Compound, Space group, System, Theory, Remark, Result, observed
NaCl-type stannous selenide, -, -, PBEsol, -, lattice parameter a 5.946 Å, a = 6.023 Å (NaCl type)
Ni3InBi intermetallic, "P-6m2, no. 187", "Ga substituting for In (GaIn), 1 out of 6", TPSS, doubtful: it includes the strain energy of another functional's geometry, substitution energy -0.06 eV, -